Simulation summary

## Cu1 Sb3 Sn2 (space group Cc), bismuth dopant on a tin site (site 2 of 2), 1-in-12 replacement
r2SCAN+SOC results
N(E) within ~0.4 eV of E_F: 0.182 states/eV per atom

## Hf3 Se9 Te1 Ti2 (space group P3m1), neutral hafnium vacancy (site 1 of 3), 45 atoms/cell
rVV10 results
N(E) within ~0.4 eV of E_F: 0.427 states/eV per atom